Simulation summary

Ca3Bi3As2PSe2S (space group P1) by MACE-MPA-0 (machine-learned potential) -> speed of sound (shear waves, polycrystal) 2.244 km/s, elastic Debye temperature θ_D 247.6 K
MgFe₃C (space group No. 221) by r²SCAN (remark: doubtful) -> shear modulus (VRH average) 38.45 GPa, Young's modulus E in the Hill approximation 105.9 GPa, c11 235.7 GPa, c12 96.57 GPa, c44 25.27 GPa, Poisson's ratio ν_H in the Hill approximation 0.377
MnAu₅Al (space group No. 123), point defect Co_Mn, 1-in-4 replacement by r²SCAN (remark: doubtful: the run may have ended in a false, metastable or unconverged electronic or spin state) -> substitution energy 1.59 eV
Sc₂SeS(112̄0) (space group No. 160), t_film = 9.1 Å by mTASK -> workfunction 2.17 eV
In₃Sb₂(101̄0) (space group No. 164), t_film = 12.7 Å by MGGAC (remark: doubtful) -> average DOS within approximately ±0.2 eV of the Fermi level 0.259 states/eV per atom
In₂Sn (space group No. 12) by GGA-PBEsol -> mean atomic volume 25.9 Å^3/atom
La₂Sn₅ (space group No. 10), point defect Hf_La (12-fold site), 1-in-8 replacement by PET-OMAD-S (machine-learned potential) -> substitution energy 1.90 eV
MgZrPd₂ (space group No. 63) by BEEF-vdW -> mean atomic volume 18.5 Å^3/atom
Sc₂AgGa(110) (space group No. 123), t_film = 4.7 Å by PET-OMAD-S (machine-learned potential) -> specific surface energy 1.22 J m⁻²
MnNiSn (space group F-43m), (110) surface, 8.2 Å film by HSE -> workfunction 4.31 eV
Ag2CoAlF7 (space group Imma) by r²SCAN -> largest local spin magnetic moment μ_spin 2.697 Bohr magnetons
SrCa₂ZnN (space group No. 123), neutral point defect Nᵢ, 30-atom supercell by r²SCAN+SOC -> average DOS within approximately ±0.4 eV of the Fermi level 0.589 states/eV per atom